Ba1 Po1 [Fm-3m], (110) facet, film thickness 7.5 Å by r2SCAN+D4+SOC => CBM depth below vacuum 2.58 eV